DFT results

crystal, symmetry, system, theory, result
MoS4W, -, 2D form, HSEsol, ionization potential 6.28 eV
monoclinic S2Sb4SeTe3, Cm, -, DFT-PBEsol, density 5.989 g/cm³; mean distance to the nearest neighbour 2.707 Å; lattice constant a 18.49 Å; lattice constant b 4.147 Å; lattice constant c 7.385 Å; β of the conventional cell 97.39 °